First-principles data

Task: estimate the r²SCAN result for a Ga atom (bonded to 5 O; 3.33 Å from the defect) at an O vacancy holding two H (charge +2; as one H on metal and a hydroxyl; the missing O was bonded to 1 In, 1 Ga and 1 Zn; nearest metals Zn at 1.9 Å, Ga at 2.0 Å, In at 2.5 Å, Ga at 2.7 Å and Ga at 3.1 Å) in InGaZnO4 in the amorphous phase (remark: such values missed their lab check; a learned potential made the glass).
Answer: ⁷¹Ga QCC (C_Q) -11.5 MHz and asymmetry parameter of the nuclear quadrupole interaction 0.53